crystal; symmetry; functional; remark; volume per atom [Å³ per atom]
CuGeSr; P2_13; DFT (PBEsol); -; 22.6
Co2ILiO6; R3; MACE-MPA-0 (machine-learned potential); doubtful: it relaxed to a cell whose proportions differ from the given one's by over 8%; 11.5
In5GaAl2As8; Amm2; HSE06 hybrid DFT; -; 26.3
In2MnZr2Se6; C2/m; DFT (PBEsol); -; 25.2
CHf3Si; Cmcm; r2SCAN meta-GGA; -; 16.4
LaNO2Sc2; P-3m1; r2SCAN meta-GGA; -; 12.9
Al5Co6Ga3; Pm; DFT (PBEsol); -; 12.6
Mo3W4; C2/m; r2SCAN meta-GGA; -; 15.8
Co2FeNi; R3m; PET-OMat-S (machine-learned potential); -; 11.0
ThPbI5Br; Cc; DFT (PBEsol); -; 42.6
CoCu2Ni; C2/m; PET-OMat-S (machine-learned potential); -; 11.3
CoMnS3; P2_1/m; r2SCAN meta-GGA; doubtful; 16.3